{"compound": "bare Ru(0001) vs. methylated a-SiO2 as a SiOCH model (2.8 nm⁻² Si-CH3, 1.4 nm⁻² OH)", "system": "initial uptake of bis(cyclopentadienyl)ruthenium after the inhibitor trimethoxy(propyl)silane (100 Pa; a full layer wherever it stays), p_precursor = 10 Pa", "method": "transition-state theory on r2SCAN+rVV10 (no better than guessing on published processes)", "remark": "this method missed its lab check on sticking probabilities; first steps on ideal surfaces, not a film's selectivity; one patch of a glass that a learned potential made; the slab may have a lower form; this approach missed its lab check on selectivity; uptake on Ru(0001) may be too high; uptake on SiOCH may be too low", "log10 of the ratio of the uptake rate on Ru(0001) to that on SiOCH at 150 °C": 18.1, "log10 of the ratio of the uptake rate on Ru(0001) to that on SiOCH at 250 °C": 13.7, "log10 of the ratio of the uptake rate on Ru(0001) to that on SiOCH at 350 °C": 10.8}